Within r2SCAN, the (21-30) surface of Y4AlN3 in P63/mmc is found to have a surface energy per unit area of 1.4 J m⁻².
Within r2SCAN, the (10-13) surface of ZrFe3Ge2 in P63/mmc is found to have a surface energy per unit area of 1.7 J m⁻².
The (013) surface of ordered Ga0.25Al0.75N in Pm was studied in r2SCAN, where its surface energy per unit area equals 2.4 J m⁻².
The (111) surface of Th3In2C in Cmmm was studied in r2SCAN, where its surface energy per unit area equals 1.0 J m⁻².